Calculated properties

[r²SCAN+rVV10 with HSE06 band edges] monoclinic As2Se3 (P2_1/c, monoclinic), interstitial Au atom (remark: a lower state may be missing; spin-orbit coupling matters here, and is left out; less sure for a partly filled d or f shell): transition level above valence band (+1/-1) = 1.45 eV, transition level below conduction band (+1/-1) = 0.55 eV
[LAK on r²SCAN geometries] amorphous In-Ga-Zn oxide (In:Ga:Zn = 2:1:3), O atom (bonded to 1 In, 1 Ga and 2 Zn; 3.03 Å from the defect) at an O vacancy with one H 2.2 Å away (charge -1; as H on metal; the missing O was bonded to 1 Ga and 2 Zn; the metals nearest to the vacant site are In at 1.6 Å, In at 1.8 Å, Ga at 2.5 Å, Zn at 2.6 Å and Zn at 3.2 Å) (remark: such values missed their lab check; a learned potential made the glass; the structure isn't a minimum in HSE06; metals trap two of the electrons, and in HSE06 such forms are almost never as stable as charge +1; includes a lasting rearrangement of the glass): quadrupole coupling C_Q of ¹⁷O = 2.50 MHz
[ωB97M-V//r²SCAN+rVV10] α-cristobalite SiO2(101) with 4.9 single silanols per nm², reaction O-ZnMe* + H → O-Zn(CH2)* + H2 (hydrogen abstraction by a radical; following O-H* + ZnMe2 → O-ZnMe* + CH4; the grafted Zn is bonded to one O of the surface), 1.63 nm² cell (remark: not checked against measurements): activation barrier (from the adsorbed state) = 0.34 eV, transition-state energy (relative to the separated reactants) = 0.40 eV, reverse barrier (from the adsorbed products) = 0.50 eV, overall barrier (largest rise from any state to a later one, desorption included) = 0.40 eV
[PBEsol on HSE06 geometries] diamond-cubic Ge (Fd-3m), In on Ge's site next to a vacancy of Ge, at the measured lattice, charge 0, spin 1/2, about C2h symmetry, nucleus: Ge with 3 Ge at 2.45 to 2.49 Å and 1 In at 2.90 Å, 3.8 Å from the atom with the most spin, mean of 4 alike (remark: probably depends on the cell's size; sensitive to the k-mesh; rough, as it's sensitive to the k-mesh; the isotropic part lacks core polarization): isotropic ⁷³Ge hyperfine coupling a = -0.75 MHz, axial ⁷³Ge hyperfine coupling b (A∥ = a + 2b) = -0.38 MHz
[ωB97M-V/C-PCM//B3LYP-D4] Ge–O bond cleavage of the Ge(GeH3)3–OGeH3 cluster (native GeOx model) by HF in water, extra explicit waters: 3, etchant: 1 M, mechanism: associative (remark: this method missed its lab check; rough, as its top isn't a saddle): Gibbs energy barrier at 25 °C (largest rise from the reactants or any minimum reached first) = 107.7 kJ/mol, log10 of the Eyring rate per bond in s⁻¹ (25 °C, 1 mol/L of etchant) = -6.1
[DD-PBE0 on HSE06 geometries] wurtzite GaN (P63mc), Li on Ga's site next to Sc on Ga's site, charge -1, spin 1/2, about C1 symmetry, nucleus: Ga with 4 N at 1.93 to 1.95 Å, 1.94 Å from the atom with the most spin, the higher in isotropic coupling's size of 2 such (remark: the isotropic part lacks core polarization): isotropic ⁶⁹Ga hyperfine coupling a = -95.8 MHz, axial ⁶⁹Ga hyperfine coupling b (A∥ = a + 2b) = -0.89 MHz
[r²SCAN+rVV10//rev-vdW-DF2] SiH2I on the Si-terminated (112) surface of tetragonal WSi2 bearing 4.0 N(CH3)2 species per nm², supercell area of 1.24 nm² (remark: the same calculation in rev-vdW-DF2 missed its lab check on clean surfaces): formation energy (against SiH4(g), HI(g) and H2(g)) = -1.34 eV
[r²SCAN molecular dynamics] surface obtained by adding 17.4 O atoms per nm² to bare Ru(10-10), recoil ejection of O from the surface, outermost O atom with 2 O-Ru bonds to the surface, 6.749 eV recoil along the outward surface normal, 0.92 nm² cell, 0 K, single trajectory: kinetic energy of the O along the normal (at 6.14 fs) = 5.58 eV, kinetic energy of the O along the normal (at 13.39 fs) = 3.44 eV, kinetic energy of the O along the normal (at 22.59 fs) = 2.01 eV, kinetic energy of the O along the normal (at 34.46 fs) = 1.04 eV, kinetic energy of the O along the normal (at 49.48 fs) = 0.55 eV, kinetic energy of the O along the normal (at 72.99 fs) = 0.28 eV
[LAK on r²SCAN geometries] amorphous In-Ga oxide (In:Ga = 1:2), O atom (bonded to 1 In and 2 Ga; 2.93 Å from the defect) at an O vacancy holding two H (charge 0; as two H on metals; the missing O was bonded to 2 Ga; nearest metals Ga at 1.7 Å, Ga at 1.9 Å, Ga at 2.6 Å, In at 3.4 Å and In at 3.5 Å) (remark: such values missed their lab check; a learned potential made the glass; includes a lasting rearrangement of the glass): quadrupole coupling C_Q of ¹⁷O = 4.88 MHz
[r²SCAN] amorphous InZnO_x (In/Zn = 1/1), O atom (bonded to 3 In and 1 Zn; 3.34 Å from the defect) at interstitial H (charge -1; as a hydroxyl; nearest metals Zn at 2.4 Å, Zn at 2.5 Å, Zn at 2.6 Å, Zn at 2.8 Å and In at 3.3 Å) (remark: such values missed their lab check; a learned potential made the glass; it may ionize in a larger cell; metals trap two of the electrons, and in HSE06 such forms are almost never as stable as charge +1): quadrupole coupling C_Q of ¹⁷O = -1.75 MHz, field-gradient asymmetry η = 0.61
[HSE06] theta-Al2O3, Ga substitutional on Al adjacent to a Si substitutional on Al, charge 0, spin 1/2, on the Al site with 4 O at a mean 1.77 Å and the Al site with 4 O at a mean 1.77 Å, about C1 symmetry, nucleus: O with 1 Si at 1.68 Å and 2 Al at 1.90 to 1.95 Å, 1.68 Å from the atom with the most spin (remark: this charge is never the stable one): principal ¹⁷O hyperfine value (smallest in size) = -81.5 MHz, principal ¹⁷O hyperfine value (middle in size) = -82.0 MHz, principal ¹⁷O hyperfine value (largest in size) = -103 MHz, core-polarization part of the isotropic ¹⁷O hyperfine coupling = 3.97 MHz
[r²SCAN] AuAl2 (Fm-3m) (remark: not checked against measurements): bulk ballistic conductance per area at 300 K (along [1-10]) = 0.712 ×10¹⁵ S/m²
[r²SCAN] β-Ga2O3 (C2/m, monoclinic), N substitutional on O adjacent to an interstitial H atom, 3-coordinate O site, mean O–Ga bond length 1.87 Å, spin-only moments 1 μB (charge +1) and 0 μB (charge 0), charge 0 in a higher-lying local minimum (remark: one charge is never the lowest (negative U); the host also self-traps holes; such values missed their lab check): emission width at 0 K (hole capture at charge 0) = 0.53 eV
[binary-encounter-Bethe (BEB) theory on G0W0 levels//ωB97X-D3(BJ)] gaseous AlFI2, name: fluorodiiodoaluminium (remark: not checked against measurements): total electron-impact ionization cross section at 12 eV = 1.01 Å², total electron-impact ionization cross section at 15 eV = 3.48 Å², total electron-impact ionization cross section at 20 eV = 7.01 Å², total electron-impact ionization cross section at 30 eV = 11.3 Å², total electron-impact ionization cross section at 50 eV = 13.8 Å², total electron-impact ionization cross section at 70 eV = 13.8 Å²
[r²SCAN] amorphous InZnO_x (In/Zn = 1/2), O atom (bonded to 1 In and 3 Zn; 2.98 Å from the defect) at an O vacancy holding one H (charge +1; as H on metal; the missing O was bonded to 1 In and 3 Zn; nearest metals Zn at 1.9 Å, Zn at 1.9 Å, In at 2.4 Å, Zn at 2.8 Å and In at 3.0 Å) (remark: such values missed their lab check; a learned potential made the glass; includes a lasting rearrangement of the glass): quadrupole coupling C_Q of ¹⁷O = -2.05 MHz, field-gradient asymmetry η = 0.67
[RPBE on r²SCAN geometries] an extra Zr atom in amorphous Cu50Ta50, relaxed from the largest voids, mean over sites (remark: not checked against measurements; a learned potential made the glass; other atoms move most in some hops): solution energy at the easiest hop's saddle (against bulk Zr) = 1.78 eV
[r²SCAN] Mo (Im-3m, cubic), periodically ordered alloy containing 1 Fe_Mo per 16 Mo lattice sites, Mo15Fe (Pm-3m), neutral cell, [100] uniaxial tension with lateral and shear stresses relaxed: transverse strain (along [010], at 1% tensile strain) = -0.3 %, transverse strain (along [010], at 2.5% tensile strain) = -0.6 %, transverse strain (along [010], at 5% tensile strain) = -1.3 %, transverse strain (along [010], at 7.5% tensile strain) = -1.9 %, transverse strain (along [010], at 10% tensile strain) = -2.6 %, transverse strain (along [010], at 11.2% tensile strain) = -3.0 %
[BEEF-vdW on rev-vdW-DF2 geometries] bare (0001) surface of θ-TaN ending in an Ta layer, ordered monolayer of the amine C12H27N (R-NH2 → RNH2*, R = dodecyl), molecular coverage 3.84 nm⁻², 2 per periodic cell (remark: not checked against measurements; the uncoated surface has a lower, rebuilt form): reaction energy per molecule (from the uncoated surface and the gas, negative if favourable) = -1.53 eV
[optB88-vdW//rev-vdW-DF2] the reaction AlI* → Al* + I* on Al-terminated Al3Ta(110) precovered with 17.2 Al per nm², 1.4 nm² cell (remark: the same calculation in rev-vdW-DF2 missed its lab check on clean surfaces' barriers; the surface itself rearranges): activation barrier from the adsorbed reactant = 0.32 eV, reverse activation barrier from the separately adsorbed products = 0.23 eV, energy of the transition state relative to the gas-phase reactant = -1.33 eV
[HSE06] c-BN, Fe substitutional on B, charge state -2, 3 unpaired electrons (remark: from a small supercell, whose images affect the defect strongly): distance from Fe to N (the 4 nearest N) = 1.83 Å, stretching force constant between Fe and N (the 4 nearest N) = 20.2 eV/Å²
[ωB97M-V//r²SCAN+rVV10] FeF3(01-12) at its fivefold site, reaction Fe(acac)2* + F* → Fe vacancy + FeF(acac)2(g) at a top Fe atom (originally bonded to 5 F), 1.33 nm² cell (remark: not checked against measurements; a state may be metastable; crowded by its periodic images): desorption energy of the etch product = 4.46 eV
[r²SCAN] amorphous Ga-Zn oxide (Ga:Zn = 2:1), O atom (bonded to 3 Ga; 3.00 Å from the defect) at an O vacancy holding one H (charge +1; as H on metal; the missing O was bonded to 2 Ga and 1 Zn; nearest metals Ga at 1.7 Å, Zn at 1.8 Å, Ga at 3.0 Å, Zn at 3.3 Å and Ga at 3.5 Å) (remark: such values missed their lab check; a learned potential made the glass): quadrupole coupling C_Q of ¹⁷O = 4.36 MHz, field-gradient asymmetry η = 0.63
[HSE06] monoclinic HfO2 (P21/c), S on O's site next to a vacancy of O, charge -1, spin 1/2, on the O site with 3 Hf at a mean 2.08 Å and the O site with 3 Hf at a mean 2.08 Å, about C1 symmetry, nucleus: Hf with 5 O at 2.12 to 2.37 Å and 1 S at 2.37 Å, with the most spin (remark: this charge is never the stable one): net spin on the atom (in its Voronoi cell) = 0.411 electrons, net s spin on the atom (in its PAW sphere) = 0.003 electrons, net p spin on the atom (in its PAW sphere) = 0.004 electrons, net d spin on the atom (in its PAW sphere) = 0.316 electrons
[DD-PBE0] amorphous indium aluminum oxide (In:Al = 2:1 in atomic ratio) with interstitial hydrogen, EF − E_CBM = 0, Δμ = 0 with respect to ½H2 (remark: a learned potential made the glass; not checked against measurements): standard deviation over sites of the formation energy (charge +1) = 0.17 eV, standard deviation over sites of the formation energy (charge -1, counting only the hydride at -1) = 0.25 eV
[BEEF-vdW on rev-vdW-DF2 geometries] (111) face of Si with one Si–H bond per top-layer atom, ordered monolayer of the alkene C8H7F9 (Si-H* + R-CH=CH2 → Si-CH2CH2R*, R = 1H,1H,2H,2H-perfluorohexyl) (remark: this kind of calculation missed its lab check): packing density with the lowest energy per molecule (out of 2.23, 2.61 and 3.13) = 2.23 molecules/nm²
[r²SCAN+rVV10] Nb2O5 with an amorphous structure, reaction Nb-O + HF → Nb-F + H-O of one molecule with one Nb-O bond, site selected as typical, Nb–O distance 1.83 Å, first shell of 5 O for the attacked Nb and 2 Nb for the leaving O, Nb–O–Nb = 136° (remark: a learned potential made the glass; other bonds change too; the attacked bond doesn't fully break; a higher saddle may lie on the way): zero-point correction to the transition-state energy (relative to the free gas and the empty glass) = -0.04 eV
[r²SCAN] wurtzite AlN (P63mc), Be on Al's site next to a vacancy of N, charge +2, atom: N with 1 Be at 1.70 Å and 3 Al at 1.87 to 1.90 Å, 1.7 Å from the defect: Bader charge of N (ground state) = -2.41 e, change in the Bader charge of N (from the perfect crystal) = -0.01 e
[RPBE + harmonic transition-state theory on rescaled r²SCAN geometries and vibrations] cubic TiC (Fm-3m, cubic), He diffusing interstitially, He_C at rest (C ejected), p(He) = 1 bar, infinite dilution, compound formation suppressed (remark: not checked against measurements; reaching this path from the most stable site may cost more): log10 of the permeability in atoms/(m s) (100 °C) = -66.3, log10 of the permeability in atoms/(m s) (400 °C) = -29.6, log10 of the permeability in atoms/(m s) (800 °C) = -12.5
[PBE0-D3(BJ)//ωB97X-D3(BJ)] gas-phase proton-transfer reaction BCl(OCH3)2 + CH3OH → B(OCH3)3 + HCl: reaction enthalpy at 298 K = -39.1 kJ/mol
[HSE06] an O vacancy with added F near the interface of SiO2 on Si(001) (model 2), 0.8 Å into the Si from interface 1 (remark: one site in one model; a metastable level; the passivant doesn't stay bonded at the defect; this method missed its lab check): transition level above valence band of Si (+1/0) = 0.79 eV, transition level above valence band of Si (0/-1) = 0.70 eV
[r²SCAN] amorphous In-Ga-Zn oxide (In:Ga:Zn = 3:1:1), O atom (bonded to 2 In, 1 Ga and 1 Zn; 3.07 Å from the defect) at an O vacancy (charge +2; the missing O was bonded to 3 In and 1 Zn; nearest metals In at 2.5 Å, In at 2.6 Å, Zn at 2.7 Å, In at 2.9 Å and In at 3.4 Å) (remark: not checked against measurements; a learned potential made the glass; without the cell's charged background, about 0.2 eV higher per unit of positive charge; with the core hole its sign may differ): initial-state O 1s binding-energy shift (relative to its element's mean in the defect-free film) = 0.36 eV, initial-state O 1s binding-energy shift (relative to the same atom without the defect) = 0.03 eV
[r²SCAN+rVV10//rev-vdW-DF2] SiH3N(CH3)2 adsorbed on Si-terminated CoSi2(111) precovered with 2.7 Me-amd per nm², 1.49 nm² cell, Me-amd: N,N'-dimethylacetamidinate (remark: the same calculation in rev-vdW-DF2 missed its lab check on clean surfaces; an adsorbed state may be short-lived; the layer has a lower arrangement that the search missed; the clean surface's cell may differ in width; it binds differently on the clean surface): change in adsorption energy from the clean surface (positive if weaker) = 0.68 eV